Simulation summary

4H-SiC, Rhᵢ defect, 4H polytype, charge +1, spin 1, about C3v symmetry, nucleus: C with 4 Si at 1.87 to 1.99 Å and 1 Rh at 2.32 Å, 2.32 Å from the atom with the most spin, mean of 3 alike by PBEsol on HSE06 geometries (remark: the ground state is unsure) => isotropic ¹³C hyperfine coupling a 20.8 MHz, axial ¹³C hyperfine coupling b (A∥ = a + 2b) 4.57 MHz, net spin on the atom (in its Voronoi cell) 0.093 electrons